HfTi$_2$Ni$_4$As$_4$ [#6], holes
functional: HSE06 + SOC
peak τ-scaled power factor σS²/τ at 300 K: 2.1 ×10¹⁰ W/(m K² s)
peak τ-scaled power factor σS²/τ at 600 K: 4.1 ×10¹⁰ W/(m K² s)
peak τ-scaled power factor σS²/τ at 900 K: 3.7 ×10¹⁰ W/(m K² s)

Al$_2$Se$_3$ [#9], holes
functional: r²SCAN + SOC
peak τ-scaled power factor σS²/τ at 300 K: 12 ×10¹⁰ W/(m K² s)
peak τ-scaled power factor σS²/τ at 600 K: 23 ×10¹⁰ W/(m K² s)
peak τ-scaled power factor σS²/τ at 900 K: 30 ×10¹⁰ W/(m K² s)

Bi$_{12}$SiO$_{20}$ [#197], electrons
functional: r²SCAN + SOC
peak τ-scaled power factor σS²/τ at 300 K: 6.5 ×10¹⁰ W/(m K² s)
peak τ-scaled power factor σS²/τ at 600 K: 14 ×10¹⁰ W/(m K² s)
peak τ-scaled power factor σS²/τ at 900 K: 18 ×10¹⁰ W/(m K² s)

CaRu$_2$As$_2$ [#139], electrons
functional: r²SCAN + SOC
remark: The undoped crystal's own electrons and holes change the coefficient by 10 μV/K or more up to 10²¹ per cm³ at 300 K, up to 10²¹ at 600 K and up to 10²¹ at 900 K, and the second set's often at heavier doping and lower temperature too. Those values hang on the overlap, and on giving electrons and holes the same relaxation time. r2SCAN can close a real gap. HSE06 gives these bands no gap
peak τ-scaled power factor σS²/τ at 300 K: 0.068 ×10¹⁰ W/(m K² s)
peak τ-scaled power factor σS²/τ at 600 K: 0.24 ×10¹⁰ W/(m K² s)
peak τ-scaled power factor σS²/τ at 900 K: 0.42 ×10¹⁰ W/(m K² s)